Simulation summary

We ran r²SCAN on the (010) surface of CdZnS2 in Pmc21 (20.6 Å film) and found that its surface formation energy is 0.47 J m-2.